DFT results

With PBEsol on rescaled r2SCAN geometries, we obtain for an excess chlorine atom in a-Ta₅₀C₂₅N₂₅ (in one cell, at the highest saddle of the easiest endless path, with nearby atoms Ta 2.29, Ta 2.32, C 2.40, Ta 2.41, C 2.54, C 2.59, N 2.59, C 2.62 Å away, without zero-point energy) (remark: not checked against measurements; a site's energy may be too low, if the glass itself settled; a most stable site has a host atom moved to another place, and a lower one may have been missed; for H in metallic glasses such barriers are mostly above the measured ones; a learned potential made the glass) a diffusion barrier of 4.40 eV. Calculations on an excess carbon atom in a-Mo₂C (mean over cells, without zero-point energy) with RPBE on rescaled r2SCAN geometries (remark: not checked against measurements; a most stable site has a host atom moved to another place, and a lower one may have been missed; exchange with the host's own atoms wasn't searched, and may be easier; for H in metallic glasses such barriers are mostly above the measured ones; a learned potential made the glass) yield a diffusion barrier of 2.51 eV. With r²SCAN, we obtain for an extra Cl atom in amorphous Ta4N (in one cell, at the highest saddle of the easiest endless path, with nearby atoms Ta 2.26, Ta 2.26, Ta 2.40, Ta 2.44 Å away, without zero-point energy) (remark: not checked against measurements; a most stable site has a host atom moved to another place, and a lower one may have been missed; for H in metallic glasses such barriers are mostly above the measured ones; a learned potential made the glass) a diffusion barrier of 2.59 eV. Calculations on an extra S atom in amorphous Ta2N (mean over cells, without zero-point energy) with RPBE on rescaled r2SCAN geometries (remark: not checked against measurements; a most stable site has a host atom moved to another place, and a lower one may have been missed; an unconverged hop may be higher; for H in metallic glasses such barriers are mostly above the measured ones; a learned potential made the glass) yield a diffusion barrier of 3.52 eV.